Computed values

We ran r²SCAN on SrPd2Al in R-3m and found that its mean atomic volume is 22.1 A^3/atom.
We ran HSE06 on Ra2InO3F in P4/nmm and found that its calculated min. direct gap is 3.77 eV, its calculated energy gap including spin-orbit interaction is 3.19 eV and its calculated direct gap E<sub>g</sub>,dir with spin-orbit coupling included is 3.58 eV.
When Y3Au2Ga4 in C2/m is calculated with r²SCAN, the interband imaginary permittivity ε″ at 3 eV is 12 and the interband imaginary permittivity ε″ at 5 eV is 9.7.
We ran r2SCAN+rVV10 on NiPtBi<sub>4</sub> in P2/m, #10 and found that its Bi 6p electron count per atom (filled states) is 3.1 and its E<sub>F</sub>-referenced center of mass of the occupied Bi 6p partial DOS is -2.91 eV.
When C<sub>4</sub>H<sub>4</sub>ClNOS in P2<sub>1</sub>/c, #14 is calculated with r2SCAN+rVV10, the electron m* at 19° relative to [10−1] is 1.8 m_0, the electron m* at 2° relative to [101] is 8.5 m_0 and the electron effective mass m<sub>e</sub>* along the b direction is 18 m_0.
We ran r²SCAN on TiPd6Sb in P4/mmm and found that its mean atomic volume is 15.5 A^3/atom.
We ran r²SCAN on SrCu<sub>2</sub> in P6/mmm, #191 and found that its Cu 3d electron count per atom (filled states) is 9.9 and its E<sub>F</sub>-referenced center of mass of the occupied Cu 3d partial DOS is -2.97 eV.
We ran r²SCAN on La21Mn8C12Bi7 in Fm-3m and found that its density of states at the Fermi level is 0.35 per eV per atom.
We ran r²SCAN on ScZr2AuN in P4/mmm, no. 123 (remark: metallic, and in good metals electrons carry most of the heat) and found that its bulk modulus divided by modulus of rigidity is 1.61, its longitudinal sound velocity is 5.86 km/s, its shear wave velocity is 3.42 km/s, its Debye velocity is 3.79 km/s, its Debye temp. is 437 K and its glass limit of κ<sub>lat</sub> is 1.1 W m⁻¹ K⁻¹.
We ran r²SCAN on Sc<sub>4</sub>GaGeN in Cmcm, #63 and found that its Bader volume averaged over Sc sites is 11.7 Å3, its Bader volume averaged over Ga sites is 34.3 Å3, its Bader volume averaged over Ge sites is 34.7 Å3 and its Bader volume averaged over N sites is 13.5 Å3.
When NiSeO<sub>4</sub> in Cmcm, #63 is calculated with HSE06, the calculated min. direct gap is 4.87 eV.
We ran r2SCAN+U on Ca2NiFeO6 in C2/m and found that its density of states at the Fermi level is 0.19 per eV per atom.
We ran r²SCAN on Sr<sub>2</sub>YbOsO<sub>6</sub> in P2<sub>1</sub>/c, #14 and found that its formation energy per atom is -2.67 eV atom⁻¹.
We ran r2SCAN+rVV10 on Li<sub>3</sub>ZrCl<sub>7</sub> in Cm, #8 and found that its hull distance is 65 meV per atom, its crystal binding energy relative to isolated atoms is 3.92 eV atom⁻¹ and its density ρ is 2.01 g cm⁻³.
We ran r²SCAN on Ba2InGa in P4/mmm and found that its Ba 5p electron count per atom (filled states) is 5.9, its E<sub>F</sub>-referenced center of mass of the occupied Ba 5p partial DOS is -14.08 eV, its In 5s electron count per atom (filled states) is 1.7, its E<sub>F</sub>-referenced center of mass of the occupied In 5s partial DOS is -4.98 eV, its In 5p electron count per atom (filled states) is 2.6 and its E<sub>F</sub>-referenced center of mass of the occupied In 5p partial DOS is -1.07 eV.
We ran r2SCAN + SOC on BaAg<sub>2</sub>SiS<sub>4</sub> in I222, #23 and found that its valence-band spin splitting Δ<sub>v</sub> is 0.00 meV and its spin-orbit-induced spin splitting in the conduction band is 0.00 meV.
We ran r²SCAN on PtCuGa2 in P-1 and found that its density of states at the Fermi level is 0.28 per eV per atom.
When LiBaInSb<sub>2</sub> in I-4m2, #119 is calculated with r2SCAN+rVV10, the energy offset between the first and second valence bands is 0.45 eV.
We ran r²SCAN on BaPd<sub>2</sub>InSb in P4/nmm, #129 and found that its bandwidth of hyperbolic dispersion is 0.00 eV and its average interband contribution to Im(ε) in the 800–2500 nm range is 29.
When RuRhSn<sub>4</sub> in I4/mcm, #140 is calculated with r²SCAN, the principal component of the electric field gradient at the ruthenium site is 2.07 ×10²¹ V/m², the η of the EFG at Ru is 0.00, the magnitude of C<sub>Q</sub>(Ru) is 23.0 MHz, the highest Ru NQR frequency is 6.90 MHz, the principal component of the electric field gradient at the rhodium site is -2.02 ×10²¹ V/m² and the η of the EFG at Rh is 0.00.
When RbLu(SO<sub>4</sub>)<sub>2</sub> in P2/c, #13 is calculated with r²SCAN, the magnitude of C<sub>Q</sub>(Lu) is 599 MHz, the highest Lu NQR frequency is 118 MHz, the principal component of the electric field gradient at the sulfur site is -2.95 ×10²¹ V/m², the η of the EFG at S is 0.95, the magnitude of C<sub>Q</sub>(S) is 4.94 MHz and the highest S NQR frequency is 2.82 MHz.
When Ca<sub>3</sub>MnN<sub>4</sub> in Pnma, #62 is calculated with r²SCAN, the density of states at the Fermi level is 0.27 per eV per atom.
We ran r²SCAN on LaRh6Si3Sb in P-6m2 and found that its average interband contribution to Im(ε) in the 800–2500 nm range is 27.
When CaScPt in Pnma is calculated with r²SCAN, the principal component of the electric field gradient at the calcium site is 0.90 ×10²¹ V/m², the η of the EFG at Ca is 0.58, the magnitude of C<sub>Q</sub>(Ca) is 0.891 MHz, the highest Ca NQR frequency is 0.184 MHz, the principal component of the electric field gradient at the scandium site is 1.02 ×10²¹ V/m² and the η of the EFG at Sc is 0.18.